Computed values

compound  symmetry  method  distance to the next valence band [eV]
BaPb(CO3)2  No. 15  r2SCAN meta-GGA  0.11
LiInMo3O8  No. 156  r²SCAN+U  0.00